According to harmonic transition-state theory on rev-vdW-DF2, the reaction Ti(NH2)(HI)I3* → Ti(NH2)I3* + HI* on N/Ti-terminated TiN(100) (remark: this method missed its lab check on barriers; a pose with a barely broken bond is lower; the path may rise further; only an estimate, as no saddle converged) has a log10 of the forward rate constant in s⁻¹ at 200 °C of 12.2, a log10 of the forward rate constant in s⁻¹ at 300 °C of 12.2 and a log10 of the forward rate constant in s⁻¹ at 400 °C of 12.2.

According to harmonic transition-state theory on rev-vdW-DF2, amidinate ligand loss Al(Me-amd)(C2H5)2* → Al(C2H5)2* + Me-amd* on mixed Al/Ir-terminated IrAl(110) (Me-amd: N,N'-dimethylacetamidinate) (remark: this method missed its lab check on barriers) has a log10 of the forward rate constant in s⁻¹ at 200 °C of 11.7, a log10 of the forward rate constant in s⁻¹ at 300 °C of 12.0, a log10 of the forward rate constant in s⁻¹ at 400 °C of 12.3, a log10(k_rev/s⁻¹) at 300 °C, per site at unit coverages of 10.3 and a log10 of the reactive sticking coefficient at 300 °C of 0.0.